Simulation summary

Crystal & Space group & Method & Result \\
\hline
Sn2Pt2Ba & C2/m & r²SCAN & unscreened Drude plasma energy 3.98 eV; minimum unscreened plasma energy over polarizations 3.83 eV; lowest plasmon energy 11.73 eV; negative of the ratio of the real to the imaginary part of the permittivity at 633 nm 0.35; solar absorptivity of the opaque material 45 %; daylight transmission at 10 nm thickness 38 % \\
Ga8AuAg2 & C2/m & r²SCAN & reflectivity at 450 nm 75 %; reflectivity at 550 nm 78 %; reflectivity at 633 nm 77 %; reflectivity at 650 nm 77 % \\
Bi2RhSr & Cmcm & r2SCAN+rVV10 & real part of the dielectric function at 633 nm -2.6; absorptive part ε_2 of the complex permittivity for 633 nm light 13 \\
W2Nd2O9 & P2_1/c & r2SCAN shifted to the HSE06 gap & long-wavelength refractive index 2.16; ε_∞ 4.66; RI at 589 nm 2.21; static electronic birefringence 0.109; optical birefringence at 589 nm 0.126; Abbe's number 29 \\